Crystal; Space group; System; Functional; Work function Φ [eV]
Fe7Ga; I4/mmm; (114) slab; DFT-r2SCAN; 4.76
ZrFe5Si3; P21/m; (20-1) surface; DFT-r2SCAN; 4.02
Ti4N; C2/m; (11-2) surface; DFT-r2SCAN; 4.02
V3N2; R-3c; (11-26) slab; DFT-r2SCAN; 3.81